DFT results

SOGGA run on Y2Pt2Bi (space group P4/mbm, No. 127), Lu on the Y site, site fraction 1/12 (remark: doubtful) finished: density of states within about 0.4 eV of the Fermi energy = 0.408 states/eV per atom
DFT-LDA run on ScCoAl5 (space group P4/mmm), Fe substituting for Co, 1 in 4 finished: density of states within about 0.4 eV of the Fermi energy = 0.359 states/eV per atom
r²SCAN run on HfVS2Te2 (space group P2/m, No. 10), Sb on the Te site, site fraction 1/8 finished: density of states within about 0.4 eV of the Fermi energy = 0.460 states/eV per atom, spin polarization around the Fermi energy = 52.72 %, M_tot per cell = 5.475 μB, largest single-site spin moment (m_max) = 1.537 μB
optPBE-vdW run on Ag3CuZn12 (space group P4/mmm, No. 123), Hg on the Ag site (site 2 of 2), dopant: Hg, 16.7% (remark: doubtful: the k-mesh, or the interpolation on it, may be too coarse) finished: density of states within about 0.4 eV of the Fermi energy = 0.310 states/eV per atom
HSE run on TaNb2W3C3 (space group P3m1, No. 156) finished: density of states within about 0.4 eV of the Fermi energy = 0.292 states/eV per atom
HSE run on auricupride (AuCu3), Mg on the Cu site, dopant: Mg, 8.33% finished: density of states within about 0.4 eV of the Fermi energy = 0.229 states/eV per atom
GGA-PBEsol run on Hf2TaAlC3 (space group R3m, No. 160) finished: density of states within about 0.4 eV of the Fermi energy = 0.367 states/eV per atom
r2SCAN+D3(BJ) run on Ag2BrCl3 (space group Pm, No. 6) (remark: doubtful: a missing or small moment may come from starting with too little spin, or none) finished: density of states within about 0.4 eV of the Fermi energy = 0.646 states/eV per atom
GGA-PBEsol run on Sr3Zn8Ga3 (space group P-1, No. 2), neutral missing Sr atom (next to 4 Ga and 12 Zn), 28-site supercell finished: density of states within about 0.4 eV of the Fermi energy = 0.373 states/eV per atom
GGA-PBEsol run on YRh2Zn3 (space group P6/mmm, No. 191), Al on the Zn site, site fraction 1/18 finished: density of states within about 0.4 eV of the Fermi energy = 0.634 states/eV per atom
r²SCAN run on plutonium monophosphide (PuP) (space group Fm-3m, No. 225), As on the P site, site fraction 1/16 (remark: doubtful: the cell isn't fully relaxed) finished: density of states within about 0.4 eV of the Fermi energy = 1.188 states/eV per atom, spin polarization around the Fermi energy = 94.44 %, M_tot per cell = 79.8 μB, largest single-site spin moment (m_max) = 4.683 μB
r2SCAN+rVV10 run on 2H-niobium disulphide (remark: doubtful: a missing or small moment may come from starting with too little spin, or none) finished: density of states within about 0.4 eV of the Fermi energy = 0.693 states/eV per atom
r²SCAN run on Sc2Ti2BiSb (space group I4mm, No. 107), Pb on the Sb site, site fraction 1/5 finished: density of states within about 0.4 eV of the Fermi energy = 1.086 states/eV per atom
HSE03 run on Ir2Ni5Pt7Ag2 (space group I-42m, No. 121) (remark: doubtful) finished: density of states within about 0.4 eV of the Fermi energy = 0.497 states/eV per atom, largest single-site spin moment (m_max) = 1.135 μB
GGA-PBEsol run on TiTa3V8 (space group P3m1, No. 156) finished: density of states within about 0.4 eV of the Fermi energy = 1.177 states/eV per atom
HSEsol run on LaPtAlSi2 (space group I4mm, No. 107), neutral Al on the La site, 45-site supercell finished: density of states within about 0.4 eV of the Fermi energy = 0.292 states/eV per atom
GGA-PBEsol run on Cs2Tl2Te2S (space group P-1, No. 2) finished: density of states within about 0.4 eV of the Fermi energy = 0.283 states/eV per atom
GGA-PBEsol run on Cu3Sn (space group P63/mmc, No. 194), Pb on the Cu site, site fraction 1/18 finished: density of states within about 0.4 eV of the Fermi energy = 0.266 states/eV per atom
r2SCAN+SOC run on Y8SiSe3S4 (space group R-3m, No. 166) finished: density of states within about 0.4 eV of the Fermi energy = 0.359 states/eV per atom
GGA-PBEsol run on NbCo9Al2 (space group P4/mmm) finished: density of states within about 0.4 eV of the Fermi energy = 1.313 states/eV per atom, spin polarization around the Fermi energy = -55.33 %, largest single-site spin moment (m_max) = 1.446 μB
GGA-PBEsol run on Hf2WSi3C6 (space group P3m1, No. 156), Ge on the Si site (site 2 of 3), site fraction 1/9 finished: density of states within about 0.4 eV of the Fermi energy = 0.222 states/eV per atom
r²SCAN run on Fe4Rh4Ni5 (space group P-1, No. 2), neutral Fe on the Rh site, 26-site supercell finished: density of states within about 0.4 eV of the Fermi energy = 0.661 states/eV per atom, spin polarization around the Fermi energy = -41.19 %, M_tot per cell = 40.98 μB, largest single-site spin moment (m_max) = 3.273 μB
r2SCAN+SOC run on Rb2LaOsO6 (space group Fm-3m, No. 225), Zr on the La site, site fraction 1/4 finished: density of states within about 0.4 eV of the Fermi energy = 0.434 states/eV per atom
DFT-LDA run on Zr3Ti3NiSb2 (space group P31m), Ag substituting for Ti, 1 in 9 finished: density of states within about 0.4 eV of the Fermi energy = 0.976 states/eV per atom
GGA-PBEsol run on TiNb5C3 (space group R3), neutral Ti vacancy, 36-atom cell finished: density of states within about 0.4 eV of the Fermi energy = 0.631 states/eV per atom
HSEsol run on NiCu15 (space group P-6m2), neutral Cu vacancy (site 1 of 5), 48-atom cell finished: density of states within about 0.4 eV of the Fermi energy = 0.251 states/eV per atom
GGA-PBEsol run on hafnium digermanide (HfGe2) (space group C2/c, No. 15), Si on the Ge site (8-fold site), site fraction 1/20 finished: density of states within about 0.4 eV of the Fermi energy = 0.288 states/eV per atom
r²SCAN run on ZrRu6P4 (space group P-6m2, No. 187), neutral missing Ru atom (4-fold site), 33-site supercell finished: density of states within about 0.4 eV of the Fermi energy = 0.429 states/eV per atom
HSE run on SrCaZn2Si2 (space group P-3m1, No. 164), neutral Si self-interstitial, 24-site supercell finished: density of states within about 0.4 eV of the Fermi energy = 0.270 states/eV per atom
r²SCAN run on LaFe2Ga9 (space group P6/mmm, No. 191), neutral Ga self-interstitial, 24-site supercell finished: density of states within about 0.4 eV of the Fermi energy = 0.293 states/eV per atom
r2SCAN+rVV10 run on TlFeS2 (space group C2/m), neutral Tl interstitial, 32-atom cell (remark: doubtful: the cells may be in different spin or electronic states, so their differences needn't come from the stated change) finished: density of states within about 0.4 eV of the Fermi energy = 0.397 states/eV per atom
DFT-LDA run on Ni8AgCu3Sn4 (space group P4/mmm, No. 123), As on the Sn site (next to 4 Ag, 2 Cu and 8 Ni), site fraction 1/8 finished: density of states within about 0.4 eV of the Fermi energy = 0.591 states/eV per atom